DFT results

According to HISS+SOC, the (100) surface of In3NSb2 (I-4m2) (6.3 Å film) (remark: doubtful: the k-points may have missed a band edge, or a crossing of bands) has an EA of 4.42 eV.